DFT results

According to r²SCAN+rVV10, a slab model of the orthorhombic Pca21 HfO2 (010) surface (free-standing, 6 cation layers) (polar axis c, 2×1 cell, bare, doped with 1 Ti for Hf per 53 Å² cell, dopants in the outermost cation layer at the face with the higher vacuum level before doping) (remark: not checked against measurements; the k-mesh can miss a band edge) has an ionization potential, face with the higher vacuum level before doping of 7.95 eV, an IE on the side of the slab with the lower vacuum level before doping of 8.12 eV, a χ at the face whose vacuum level was higher before doping of 3.99 eV, an EA, face with the lower undoped vacuum level of 4.15 eV and a calculated band-gap energy (counting any surface states) of 3.96 eV.

At the r²SCAN+rVV10 level, a vacuum-separated Hf0.5Zr0.5O2 (211) slab containing 5 cation planes and constructed from the antipolar orthorhombic structure (space group Pbca) (planes indexed in a 10.0 × 5.2 × 5.1 Å lattice, alternating hafnium and zirconium planes, NH replacing oxygen at 4 site(s) per 90 Å² on each face) (remark: the same calculation in HSE06 missed its lab check; sensitive to the arrangement of H; the k-mesh can miss a band edge) shows an ionization energy from the bulk VBM at the surface with the higher vacuum level of 6.59 eV and an ionisation energy from the bulk band edge (face with the lower vacuum level) of 6.55 eV.

According to r²SCAN+rVV10, the 6-cation-layer unsupported (101) slab of anatase TiO2 (space group I41/amd) (2×1, bare, 2 Lu for Ti and 1 O vacancy per cell (39 Å²), dopants in the cation layer just beneath the outermost one) (remark: not checked against measurements; the k-mesh can miss a band edge; 4f levels left out) has an ionisation energy at the face closer to the dopants of 7.34 eV, an ionization energy at the surface far from the dopants of 7.69 eV, a dopant-side electron affinity of 4.59 eV, an E_vac − E_CBM at the far surface of 4.94 eV and a calculated band-gap energy (counting any surface states) of 2.75 eV.

At the HSE06 on r²SCAN+rVV10 geometries level, a free-standing (110) film of 4 cation layers cut from rutile (P42/mnm) TiO2 (2×1 cell, with 1 × (O replaced by 2 Cl) on each face per 38 Å² cell) (remark: not checked against measurements; the k-mesh can miss a band edge) shows a mean ionization potential (IP) of the top and bottom surfaces of 9.04 eV, a χ (mean of both faces) of 5.45 eV and a calculated band-gap energy (counting any surface states) of 3.59 eV.

According to one-shot HSE06 on r²SCAN+rVV10 orbitals and geometries, the 7-cation-layer α-Al2O3(0001) slab (corundum, R-3c) in vacuum (2×2 surface cell of 78 Å² with 1 In on Al sites in the outermost cation layer, unterminated, Miller indices referred to a 4.8 × 4.8 × 13.0 Å cell) (remark: not checked against measurements; the k-mesh can miss a band edge) has an ionisation energy at the face closer to the dopants of 6.80 eV, an ionization energy at the surface far from the dopants of 7.31 eV, a dopant-side electron affinity of 2.55 eV, an E_vac − E_CBM at the far surface of 3.07 eV and a calculated band-gap energy (counting any surface states) of 4.25 eV.

At the r²SCAN+rVV10 level, a free-standing (111) film of 6 cation layers cut from monoclinic (P21/c) ZrO2 (bare, doped with 2 Y for Zr and 1 O vacancy per 49 Å² cell, dopants in the outermost cation layer) (remark: not checked against measurements; the k-mesh can miss a band edge) shows an ionisation energy at the face closer to the dopants of 6.65 eV, an ionization energy at the surface far from the dopants of 6.92 eV, a dopant-side electron affinity of 2.65 eV, an E_vac − E_CBM at the far surface of 2.92 eV and a calculated band-gap energy (counting any surface states) of 4.00 eV.

At the r²SCAN+rVV10 level, a free-standing (100) film of 6 cation layers cut from non-polar orthorhombic (Pbcn) ZrO2 (indexed on a 5.0 × 5.6 × 5.2 Å cell, with 1 HF taken up on each face per 29 Å² cell) (remark: the same calculation in HSE06 missed its lab check; the Pbcn crystal isn't quite a minimum; sensitive to the arrangement of H; the k-mesh can miss a band edge) shows an ionisation energy I from bulk Ev (mean of top and bottom faces) of 8.46 eV.

At the r²SCAN+rVV10 level, a free-standing (100) film of 6 cation layers cut from β (C2/m) Ga2O3 (indexed on a 12.2 × 3.0 × 5.8 Å cell, 2×1 cell, bare, doped with 1 Sn for Ga and 1 N for O per 35 Å² cell, dopants in the outermost cation layer) (remark: not checked against measurements; the k-mesh can miss a band edge) shows an ionisation energy at the face closer to the dopants of 6.36 eV, an ionization energy at the surface far from the dopants of 6.26 eV, a dopant-side electron affinity of 4.55 eV, an E_vac − E_CBM at the far surface of 4.45 eV and a calculated band-gap energy (counting any surface states) of 1.81 eV.

At the one-shot HSE06 on r²SCAN+rVV10 orbitals and geometries level, a slab model of the orthorhombic Pca21 ZrO2 (001) surface (free-standing, 6 cation layers) (P along [001], 1×2 supercell, 2 each of OH⁻ on the (+) polar surface and H⁺ on the (−) polar surface, Zr-site doping with 1 Ba plus 1 O vacancy per 53 Å² supercell, Ba in cation layer 1 counted from the (−) surface) (remark: not checked against measurements; includes a lasting rearrangement of the host; sensitive to the arrangement of H; the k-mesh can miss a band edge) shows an ionisation potential at the positive polar surface of 7.45 eV, an ionization energy of the negative polar surface of 7.11 eV, a χ (P⁺ surface) of 2.21 eV, an EA of the negatively polarized surface of 1.87 eV and a calculated band-gap energy (counting any surface states) of 5.24 eV.

According to one-shot HSE06 on r²SCAN+rVV10 orbitals and geometries, free-standing ZnO(110) film, zinc blende (F-43m), 10 cation layers (4.5 × 4.5 × 4.5 Å cell setting, 2×2 lateral supercell, uptake of 3 H2O per 58 Å² of each surface) (remark: this method missed its lab check; sensitive to the arrangement of H; the k-mesh can miss a band edge) has an ionisation energy I from bulk Ev (mean of top and bottom faces) of 5.85 eV.

At the one-shot HSE06 on r²SCAN+rVV10 orbitals and geometries level, a vacuum-separated HfO2 (211) slab containing 5 cation planes and constructed from the antipolar orthorhombic structure (space group Pbca) (top and bottom surfaces each with 3 HF added per 89 Å², Miller indices of the 10.0 × 5.2 × 5.0 Å cell) (remark: this method missed its lab check; sensitive to the arrangement of H; the k-mesh can miss a band edge) shows an ionisation energy I from bulk Ev (mean of top and bottom faces) of 8.80 eV.

At the one-shot HSE06 on r²SCAN+rVV10 orbitals and geometries level, an unsupported (-111) nanosheet comprising 6 cationic layers of m-Hf0.5Zr0.5O2 (P21/c) (Hf and Zr in alternate planes, 2×1 cell, bare, doped with 1 Si for Hf per 88 Å² cell, dopants in the outermost cation layer) (remark: not checked against measurements; the k-mesh can miss a band edge) shows an ionisation energy at the face closer to the dopants of 8.01 eV, an ionization energy at the surface far from the dopants of 7.59 eV, a dopant-side electron affinity of 2.84 eV, an E_vac − E_CBM at the far surface of 2.42 eV and a calculated band-gap energy (counting any surface states) of 5.16 eV.

At the r²SCAN+rVV10 level, an unsupported (-111) nanosheet comprising 6 cationic layers of m-HfO2 (P21/c) (each face with 2 H2O taken up, 2 Y-for-Hf substitution plus 1 O vacancy per 44 Å² cell, dopants in the slab center) (remark: not checked against measurements; sensitive to the arrangement of H; the k-mesh can miss a band edge) shows an ionization energy of the surface with the higher vacuum level of 6.57 eV, an ionisation energy on the lower-vacuum-level side of 6.07 eV, an electron affinity χ on the side with the higher vacuum level of 2.61 eV, an electron affinity of the surface with the lower vacuum level of 2.11 eV and a calculated band-gap energy (counting any surface states) of 3.97 eV.

According to r²SCAN+rVV10, a free-standing (110) film of 6 cation layers cut from rutile (P42/mnm) GeO2 (2×1 cell, bare, doped with 2 La for Ge and 1 O vacancy per 36 Å² cell, dopants in the middle layers) (remark: not checked against measurements; the k-mesh can miss a band edge) has an ionization energy of the surface with the higher vacuum level of 8.20 eV, an ionisation energy on the lower-vacuum-level side of 6.44 eV, an electron affinity χ on the side with the higher vacuum level of 7.60 eV, an electron affinity of the surface with the lower vacuum level of 5.84 eV and a calculated band-gap energy (counting any surface states) of 0.60 eV.

At the one-shot HSE06 on r²SCAN+rVV10 orbitals and geometries level, a slab model of the orthorhombic Pca21 ZrO2 (100) surface (free-standing, 6 cation layers) (polar axis c, 1×2 cell, bare, 1 Nb for Zr and 1 N for O per 51 Å² cell, dopants in the second cation layer) (remark: not checked against measurements; the k-mesh can miss a band edge) shows an ionisation energy at the face closer to the dopants of 8.11 eV, an ionization energy at the surface far from the dopants of 8.26 eV, a dopant-side electron affinity of 3.30 eV, an E_vac − E_CBM at the far surface of 3.45 eV and a calculated band-gap energy (counting any surface states) of 4.81 eV.

According to one-shot HSE06 on r²SCAN+rVV10 orbitals and geometries, a free-standing rutile (P42/mnm) TiO2(110) slab with 6 cation layers (dopants in the middle layers: 1 Al for Ti and 1 interstitial H in a bare 2×1 cell of 38 Å²) (remark: not checked against measurements; the k-mesh can miss a band edge) has an ionization energy of the surface with the higher vacuum level of 8.41 eV and an ionisation energy on the lower-vacuum-level side of 8.21 eV.

At the one-shot HSE06 on r²SCAN+rVV10 orbitals and geometries level, a free-standing (110) film of 4 cation layers cut from α-PbO2-type (Pbcn) GeO2 (indexed on a 4.3 × 5.3 × 4.8 Å cell, with 2 HF taken up on each face per 33 Å² cell) (remark: this method missed its lab check; sensitive to the arrangement of H; the k-mesh can miss a band edge) shows an ionisation energy I from bulk Ev (mean of top and bottom faces) of 9.44 eV.

According to r²SCAN+rVV10, a slab model of the orthorhombic Pca21 HfO2 (010) surface (free-standing, 6 cation layers) (polar axis c, 2×1 cell, bare, doped with 2 La for Hf and 1 O vacancy per 53 Å² cell, dopants in the second cation layer at the face with the higher vacuum level before doping) (remark: not checked against measurements; the k-mesh can miss a band edge) has an ionization potential, face with the higher vacuum level before doping of 7.71 eV, an IE on the side of the slab with the lower vacuum level before doping of 8.14 eV, a χ at the face whose vacuum level was higher before doping of 3.34 eV, an EA, face with the lower undoped vacuum level of 3.77 eV and a calculated band-gap energy (counting any surface states) of 4.37 eV.

According to r²SCAN+rVV10, a free-standing (101) slab of tetragonal (P42/nmc) ZrO2 with 6 cation layers (indexed on a 3.6 × 3.6 × 5.2 Å cell, with 2 H2O taken up on each face, doped with 2 La for Zr and 1 O vacancy per 45 Å² cell, dopants in the outermost cation layer) (remark: not checked against measurements; includes a lasting rearrangement of the host; sensitive to the arrangement of H; the k-mesh can miss a band edge) has an ionisation energy at the face closer to the dopants of 5.97 eV, an ionization energy at the surface far from the dopants of 6.56 eV, a dopant-side electron affinity of 1.65 eV, an E_vac − E_CBM at the far surface of 2.24 eV and a calculated band-gap energy (counting any surface states) of 4.32 eV.

According to r²SCAN+rVV10, a free-standing (100) film of 6 cation layers cut from polar orthorhombic (Pca21) Hf0.5Zr0.5O2 (polar axis c, Hf and Zr in alternate planes, 1×2 cell, bare, doped with 1 Ba for Hf and 1 O vacancy per 51 Å² cell, dopants in the second cation layer at the face with the lower vacuum level before doping) (remark: not checked against measurements; includes a lasting rearrangement of the host; the k-mesh can miss a band edge) has an ionization potential, face with the higher vacuum level before doping of 7.58 eV, an IE on the side of the slab with the lower vacuum level before doping of 7.07 eV, a χ at the face whose vacuum level was higher before doping of 3.55 eV, an EA, face with the lower undoped vacuum level of 3.04 eV and a calculated band-gap energy (counting any surface states) of 4.03 eV.

According to one-shot HSE06 on r²SCAN+rVV10 orbitals and geometries, an isolated AlN(0001) slab of 7 cation planes built from the P6_3mc wurtzite phase (2×2 supercell, 3 OH⁻ added on the face P points toward and 3 H⁺ on the opposite face, 1 substitutional Y_Al per 33 Å² in the outermost cation layer of that opposite face) (remark: not checked against measurements; includes a lasting rearrangement of the host; sensitive to the arrangement of H; the k-mesh can miss a band edge) has an ionisation potential at the positive polar surface of 6.02 eV, an ionization energy of the negative polar surface of 2.16 eV, a χ (P⁺ surface) of 4.86 eV, an EA of the negatively polarized surface of 1.00 eV and a calculated band-gap energy (counting any surface states) of 1.16 eV.

At the one-shot HSE06 on r²SCAN+rVV10 orbitals and geometries level, a free-standing rutile (P42/mnm) SnO2(001) slab with 10 cation layers (double-sided HF adsorption, 1 per side per 23 Å² cell) (remark: this method missed its lab check; sensitive to the arrangement of H; the k-mesh can miss a band edge) shows an ionization energy from the bulk VBM at the surface with the higher vacuum level of 9.38 eV and an ionisation energy from the bulk band edge (face with the lower vacuum level) of 9.32 eV.

At the one-shot HSE06 on r²SCAN+rVV10 orbitals and geometries level, a free-standing fluorite (Fm-3m) CeO2(111) slab with 5 cation layers (clean slab with optimized in-plane lattice vectors, areas as cleaved) (remark: not checked against measurements; the k-mesh can miss a band edge) shows a mean ionization potential (IP) of the top and bottom surfaces of 7.33 eV.

According to one-shot HSE06 on r²SCAN+rVV10 orbitals and geometries, a slab model of the orthorhombic Pca21 HfO2 (111) surface (free-standing, 6 cation layers) (polar axis c, with 1 × (OH⁻ added on the positive face and H⁺ added on the negative face), doped with 1 Si for Hf per 45 Å² cell, dopants in the middle layers) (remark: not checked against measurements; sensitive to the arrangement of H; the k-mesh can miss a band edge) has an ionisation potential at the positive polar surface of 7.30 eV, an ionization energy of the negative polar surface of 6.40 eV, a χ (P⁺ surface) of 1.93 eV, an EA of the negatively polarized surface of 1.03 eV and a calculated band-gap energy (counting any surface states) of 5.37 eV.